Task: estimate the HSE06 result for Be2SeS (I-42d).
Answer: theoretical least direct gap 3.68 eV

Task: estimate the HSE06 result for AgInSi2AsP3 (P1, No. 1).
Answer: theoretical least direct gap 1.59 eV and theoretical band gap with spin-orbit coupling 1.58 eV